We ran HSE06 on r2SCAN geometries on an In atom (with a share of the trapped electrons; neighbours O at 2.14, 2.22 and 2.27 Å; nearest metal Zn at 2.80 Å; 3.99 Å from the defect) at interstitial H (charge -1; as a hydroxyl; nearest metals Ga at 2.3 Å, Zn at 2.6 Å, Ga at 2.7 Å, Ga at 3.0 Å and In at 3.6 Å) in amorphous InGaZnO4 with a low mass density of 5.24 g cm⁻³ (remark: such values missed their lab check, which had only other elements; a learned potential made the glass; metals trap two of the electrons, and in HSE06 such forms are almost never as stable as charge +1) and found that its quadrupole coupling C_Q of ¹¹⁵In is 421 MHz and its field-gradient asymmetry η is 0.69.